a single W adatom on Ir(111) covered by one pseudomorphic Ru layer was studied in transition-state theory on RPBE with r2SCAN+rVV10's prefactor (remark: not checked against measurements; the added element's arrangement is assumed), where its single-path hopping rate in the most favorable direction at 25 °C equals 160 s⁻¹, its single-path hopping rate in the most favorable direction at 100 °C equals 17000 s⁻¹, its single-path hopping rate in the most favorable direction at 250 °C equals 3.7e+06 s⁻¹ and its single-path hopping rate in the most favorable direction at 400 °C equals 7.3e+07 s⁻¹. An N atom (bonded to 1 H at 1.01 Å and 2 Si at 1.70 Å; 3.1 Å from the defect's centre; 4.2 Å into the amorphous Si3N4 from the interface) at a Si dangling bond (backed by three N) with added Br (charge 0; 2.6 Å into the amorphous Si3N4 from the interface) in a stack of SiO2 film on Si3N4 was studied in PBEsol ΔSCF on HSE06 geometries (remark: atoms' shifts narrowly missed their lab check; one small model of the interface), where its N 1s XPS peak shift toward higher binding energy from the average position inside the amorphous Si3N4 before the defect is introduced equals 0.07 eV, its initial-state term of the N 1s XPS chemical shift, measured from the mean peak position within the amorphous Si3N4 layer of the model without the defect equals -0.39 eV and its N 1s final-state shift, referenced to the mean peak position in the interior of the pristine amorphous Si3N4 equals 0.46 eV.